Hg3BeS4 [P-43m, No. 215] / rMGGAC / electron effective mass: 0.17 electron masses
SnGe2SiO8 [P-4] / DFT-PBEsol / electron effective mass: 0.58 electron masses
SiC [P3m1], -1% uniaxial strain along [1-100] / DFT-PBEsol / electron effective mass: 0.35 electron masses; vs expt.: unstrained SiC (α, wurtzite, P63mc): electron mass = 0.6 m_e
M'-type TaLuO4, under biaxial strain of -1.5% in the (010) plane / HLE17 / electron effective mass: 2.77 electron masses
NaLiZnTe2 [P3m1], +3% biaxial strain in the (0001) plane, other dimensions held / DFT-PBEsol / electron effective mass: 0.10 electron masses
ZnSiO3 [R32, No. 155], -1.5% biaxial strain in (0001), no Poisson relaxation / PBEsol+D3 / electron effective mass: 0.33 electron masses
AlTlAgCuS4 [I-4, No. 82] / WC / electron effective mass: 0.10 electron masses
RbCs3Se2 [I-42d, No. 122] / DFT (LDA) / electron effective mass: 0.38 electron masses
Al7InAs8 [Pmm2, No. 25] / DFT-r2SCAN (remark: doubtful) / electron effective mass: 0.34 electron masses
GaInBa2O5 [Cm, No. 8] / DFT-PBEsol / electron effective mass: 0.32 electron masses
SrIn2S4 [I422] / MS2 / electron effective mass: 0.30 electron masses
Mo2WSe4Te2 [P3m1, No. 156], +3.6% [11-20] uniaxial strain / DFT (LDA) / electron effective mass: 0.66 electron masses
Ga2Al5P7 [R3m] / HLE17 / electron effective mass: 0.21 electron masses
hexagonal GeO2, -1% [0001] uniaxial strain / DFT-r2SCAN / electron effective mass: 0.41 electron masses
C5H9Br4Hg2NO2 [P1, No. 1], keeping the C5H9Cl4Hg2NO2 lattice / DFT (LDA) / electron effective mass: 0.73 electron masses
GeH3Cl [Cmc2_1, No. 36], under biaxial strain of -1% in the (001) plane / HSE06+D3 / electron effective mass: 0.56 electron masses
In5AlCu2P4S4 [I-42m, No. 121] / DFT-PBEsol (remark: doubtful: the gap is so narrow that the bands may be inverted) / electron effective mass: 0.06 electron masses
SiCl3 [R-3], -2.4% biaxial strain in the (0001) plane, other dimensions held / r2SCAN+D3(BJ) / electron effective mass: 1.33 electron masses
Ge3SiC4 [P-6m2, No. 187] / r2SCAN+rVV10 / electron effective mass: 0.37 electron masses
LaRbSe2 [R-3m, No. 166] / SCAN / electron effective mass: 0.62 electron masses
La2S2HF [P-6m2, No. 187] / DFT (LDA) / electron effective mass: 0.45 electron masses
K2CsAsO4 [I-42m, No. 121], +0.5% [110] uniaxial strain / DFT-PBEsol / electron effective mass: 0.43 electron masses
pyrite-type SiN2, uniaxial ε_[001] = +2.4%, ε⊥ = 0 / DFT (LDA) (remark: doubtful) / electron effective mass: 0.65 electron masses
C12O12Ru4S4 [I-43m, No. 217] / DFT (LDA) / electron effective mass: 2.74 electron masses